* Au (space group Fm-3m), unsupported Ø 1.31 nm nanowire with [111] axial orientation, made, 55 atoms per repeat: r2SCAN density of states at the Fermi level 0.489 states/(eV atom)
* fifth transition state in the aqueous cleavage of the Si-O bond of Si(OSi(OH)3)F2-OSi(OH)3 (a cluster model of SiO2) by F⁻, 3 further explicit waters, etchant at 1 mol/L, associative path; at this point: Si-O breaks: B3LYP-D4/C-PCM Si–O_LG distance (LG: leaving group) 2.367 angstrom, magnitude of the unstable-mode frequency 44 cm⁻¹
* AlN (space group P63mc), wurtzite structure, in tension along [0001], other stresses relaxed: r2SCAN transverse strain perpendicular to the loading direction and to [2-1-10] at 1% tensile strain -0.2 %, transverse strain perpendicular to the loading direction and to [2-1-10] at 2.5% tensile strain -0.4 %, transverse strain perpendicular to the loading direction and to [2-1-10] at 5% tensile strain -0.8 %, transverse strain perpendicular to the loading direction and to [2-1-10] at 7.5% tensile strain -1.0 %, transverse strain perpendicular to the loading direction and to [2-1-10] at 10% tensile strain -1.2 %, transverse strain perpendicular to the loading direction and to [2-1-10] at 12.5% tensile strain -1.3 %
* monoclinic (P21/c) Hf0.5Zr0.5O2 with Y on 3.12% of the cation sites, Ga on 3.12% of the cation sites and compensating vacancies on 1.56% of the O sites, stress-free, one quasi-random Hf15Zr15YGaO63 cell: HSE06 (remark: not checked against measurements) pseudocubic lattice parameter, shortest axis 5.147 angstrom, intermediate axis length of the pseudocubic unit cell 5.181 angstrom, largest pseudocubic lattice parameter 5.322 angstrom
* Ga1 In1 O4 Zn1 (space group P2/m), S-for-O substitution, with its cations ordered, on the O site with 2 Ga + 2 Zn neighbours at a mean 2.03 Å, net spin 1 μB at charge +1 and 0 μB at charge 0, in a metastable form at charge 0: HISS (remark: one charge is never the lowest (negative U); such values missed their lab check) photon energy of vertical emission on electron capture at charge +1, if radiative 1.87 eV, optical ionization energy (vertical) for electron detrapping from charge 0 3.59 eV, Eem for hole capture at q = 0 (vertical, if radiative) 0.45 eV, vertical excitation energy from the VBM to the defect level, initial charge state +1 2.18 eV
* Al1 Zr1 (space group Cmcm): r2SCAN (remark: not checked against measurements; uses lower magnetic states in which it wasn't relaxed) Schottky disorder energy per formula unit, well-separated vacancies 5.23 eV, antisite pair formation energy (non-interacting defects) 2.74 eV, zirconium vacancy-interstitial pair formation energy, defects far apart 6.96 eV, aluminum vacancy-interstitial pair formation energy, defects far apart 4.85 eV
* 4H-SiC, vanadium-for-Si substitution, on the quasi-cubic site of Si, net spin 1 μB at charge 0 and 2 μB at charge -1: HISS (remark: such values missed their lab check) emission linewidth at 0 K for electron capture by the 0 charge state 0.47 eV, PL FWHM (0 K, hole capture, initial charge -1) 0.46 eV
* aqueous cleavage of the Si-O bond of SiF-O at a corner of the cage Si4O6, whose other corners bear H (a cluster model of SiO2) by OH⁻, 3 further explicit waters, etchant at 1 mol/L, associative path: ωB97M-V/SMD//B3LYP-D4 (remark: this method missed its lab check) G(reactant complex) − G(separated reactants) at 25 °C 37.3 kJ/mol, Gibbs free energy of the first transition state (Si-O bond formation and H transfer) relative to the separated reactants at 25 °C 38.7 kJ/mol, free energy of the adduct intermediate relative to the isolated reactants at 25 °C -70.0 kJ/mol, ΔG‡(TS2) with respect to the separated reactants for Si–O bond scission at 25 °C -64.2 kJ/mol, G_rel of the product complex (25 °C, reference: infinitely separated reactants) -124.7 kJ/mol